formula	system	method	remark	relative energy with respect to AbA Ba stacking [meV per unit cell]	vertical distance between the nearest atomic planes of adjacent layers [Å]
a bilayer of boron phosphide on WSSe (S-W-Se from the bottom) midway between AbA Ba and AbA Cb stacking	sites lettered from the bottom, anions in capitals, strained to a common lattice	rev-vdW-DF2	not checked against measurements; sensitive to the choice of valence shells	-3.61	3.522